Computed values

formula; symmetry; system; theory; remark; result
β-Ga2O3; C2/m; Al on Ga's site next to a vacancy of Ga, charge -1, spin 1, on the Ga site with 4 O at a mean 1.84 Å and the Ga site with 4 O at a mean 1.84 Å, about C2h symmetry, nucleus: Ga with 6 O at 1.92 to 2.09 Å, 1.97 Å from the atom with the most spin, mean of 4 alike; r2SCAN on HSE06 geometries; -; "nuclear quadrupole coupling constant (NQCC) of gallium-69 11.2 MHz; Voronoi spin population of the atom -0.007 electrons"
wurtzite GaN; -; Fe_Ga defect, charge 0, spin 5/2, about C3v symmetry, nucleus: Ga with 4 N at 1.94 to 1.95 Å, 3.18 Å from the atom with the most spin, mean of 3 alike; hybrid DFT (HSE06); -; "nuclear quadrupole coupling constant (NQCC) of gallium-69 3.35 MHz; ηQ 0.04; Voronoi spin population of the atom 0.008 electrons; net s-electron spin within the atom's projector augmented-wave sphere 0.002 electrons; atomic p spin population ρp (PAW sphere) 0.004 electrons; d-projected spin magnetization within the atom's PAW sphere 0.003 electrons"
indium gallium zinc oxide InGaZnO4; P2/m; V_Ga–H_i center, Ga and Zn ordered in rows, charge -1, spin 1/2, about C1 symmetry, nucleus: Ga with 5 O at 1.89 to 2.15 Å, 3.86 Å from the atom with the most spin; PBEsol on HSE06 geometries; this charge is never the stable one; "nuclear quadrupole coupling constant (NQCC) of gallium-69 6.02 MHz; Voronoi spin population of the atom 0.001 electrons"